First-principles data

## bare Pt(111), surface Pt atom (bonded to 2 H and 9 Pt; 0.1 Å above the adsorbate-free surface's top heavy atom; one of 2 alike) beside reacted SiH3(NiPr2) (split into C6H14NSi (on Pt) and 3 × H (on Pt)), coverage 0.94 per nm²
r2SCAN+rVV10 results
remark: other products may be lower
min. Pt-H bond distance: 1.85 angstrom
longest Pt-H bond distance: 1.86 angstrom
minimum bond distance r_min(Pt–Pt): 2.75 angstrom
maximum Pt–Pt bond length: 2.89 angstrom